First-principles data

At the r2SCAN level, Tb2Co2Ni15 in R-3m shows a volumetric mass density of 9.36 g cm⁻³, an E_hull (compound itself excluded from the hull) of 30 meV/atom and an electronic density of states at the Fermi level N(EF) of 0.99 per eV per atom.
According to r2SCAN, Cu2HgSnTe4 in I-42m has a volumetric mass density of 6.57 g cm⁻³, an E_hull (compound itself excluded from the hull) of 1 meV/atom, a cohesive energy of 2.76 eV per atom and an electronic density of states at the Fermi level N(EF) of 0.03 per eV per atom. In experiments on it, the density is 6.81 g/cm³ (tetragonal, calculated from X-ray cell).
According to HSE06+D3, DyBiSe3 in R3m has a volumetric mass density of 7.53 g cm⁻³ and an E_hull (compound itself excluded from the hull) of 64 meV/atom.
According to r²SCAN+rVV10, Hg7Cd24InSe32 in P-43m has a volumetric mass density of 6.10 g cm⁻³, an E_hull (compound itself excluded from the hull) of 17 meV/atom, a cohesive energy of 2.57 eV per atom and an electronic density of states at the Fermi level N(EF) of 0.04 per eV per atom.